Computed values

r²SCAN+D3(BJ) gives the (0001) surface of Ca3Sn (space group P63/mmc) (5.6 Å film) a specific surface energy of 0.86 J m⁻². HSE06 predicts that a (110)-oriented surface of V5Sb4 (space group I4/m) (slab thickness = 13.8 Å) has a calculated energy gap of 0.00 eV. r²SCAN+SOC gives a neutral Al vacancy in AlGa3Zn3 (space group R-3) (28-site supercell, all Δμ = 0 relative to the elemental phases) (remark: doubtful: it includes the strain energy of another functional's geometry) an energy of formation of 0.34 eV. r²SCAN+SOC predicts that La2PdZn (space group P21/m) has a density of states within about 0.2 eV of the Fermi energy of 0.833 states/eV per atom. r²SCAN gives Si on the Al site (next to 8 Ag and 4 Al) in Al3Ag5 (space group P-4m2) (1/12 substitution) an a of 3.989 Å, a lattice parameter c of 8.234 Å, a ⟨d⟩ from the doped site to its 12 NNs of 2.842 Å and a relative change in volume per atom of 0.089 %. GGA-PBEsol predicts that a (010)-oriented surface of AlIn2P3 (space group Cm) (slab thickness = 12.2 Å) has a specific surface energy of 0.82 J m⁻². r²SCAN predicts that a (11-20)-oriented surface of CuAg (space group R-3m) (slab thickness = 4.1 Å) has a specific surface energy of 1.24 J m⁻². r²SCAN predicts that ordered K0.5Rb1.5CuAuCl2Br4 (space group P-4m2) (remark: doubtful: the cell and its end members may not have kept one structure) has a ΔE_mix vs. I4/mmm Rb2CuAuCl2Br4 and I4/mmm K2CuAuCl2Br4 of 0.051 meV per atom. PET-OMat-S (machine-learned potential) gives neutral antisite Ag on the Al sublattice (site 2 of 3) in Al3AgTi2 (space group Amm2) (36-site supercell, all Δμ = 0 relative to the elemental phases) an energy of formation of 0.80 eV. HSE06 predicts that a neutral Ta vacancy in Ta2MoCo9 (space group P-3m1) (36-atom cell) has a density of states within about 0.4 eV of the Fermi energy of 0.351 states/eV per atom. HISS predicts that the (11-20) surface of Mn4AlC2As (space group P-6m2) (7.3 Å film) has a total magnetic moment per atom of 1.52 Bohr magnetons per atom. LDA predicts that neutral antisite In on the Sc sublattice (site 2 of 3) in ordered YSc1.5In0.5N3 (space group Pm) (24-site supercell, all Δμ = 0 relative to the elemental phases) (remark: doubtful: it includes the strain energy of another functional's geometry) has an energy of formation of 4.55 eV. HSE06 gives CdAgCuSiTe4 (space group C2) a calculated energy gap of 1.18 eV. r²SCAN predicts that Be on the Mg site in CdMg2S2Se (space group Cmc21) (1/12 substitution) has a substitution energy of 1.35 eV. r²SCAN predicts that P on the S site in ordered MgS0.25Te0.75 (space group Pmm2) (1/4 substitution) has a substitution energy of 3.10 eV. PET-OMat-S (machine-learned potential) predicts that a (0001)-oriented surface of Ga4Co3 (space group R-3m) (slab thickness = 12.8 Å) has a specific surface energy of 1.26 J m⁻². r²SCAN+rVV10 gives Al2Ni2Co (space group I4/mmm) (remark: doubtful) a density of states within about 0.2 eV of the Fermi energy of 0.475 states/eV per atom. r²SCAN gives Sn on the As site (site 2 of 3) in Al2Ga5PAs6 (space group I-4m2) (1/12 substitution) (remark: doubtful) a substitution energy of 1.79 eV. HSE06+D3(BJ) predicts that a neutral S vacancy (site 4 of 8) in HfSnS4 (space group P3m1) (48-atom cell) has a calculated widest DOS gap near the Fermi level E_F of 1.267 eV and a calculated HOMO-LUMO gap of 1.267 eV. r²SCAN+SOC predicts that a (11-20)-oriented surface of Al2InPSb2 (space group P3m1) (slab thickness = 10.7 Å) has an electron affinity of 4.14 eV. HSE06 predicts that a neutral Ga vacancy (next to 4 P) in ordered In0.25Ga0.75P0.75Sb0.25 (space group Pm) (32-site supercell, all Δμ = 0 relative to the elemental phases) (remark: doubtful: it includes the strain energy of another functional's geometry) has an energy of formation of 4.60 eV. PET-OMAD-S (machine-learned potential) predicts that a neutral Te vacancy (site 1 of 6) in Zn5Mg2STe6 (space group R3m) (42-site supercell, all Δμ = 0 relative to the elemental phases) has an energy of formation of 2.54 eV. r²SCAN gives Ti on the Ta site in RhTaSi (space group Pnma) (1/8 substitution) a substitution energy of -0.43 eV. rev-vdW-DF2 predicts that Bi substituting for Te in HfSnS2Te2 (space group Imma) (1 in 8) has a substitution energy of 0.74 eV.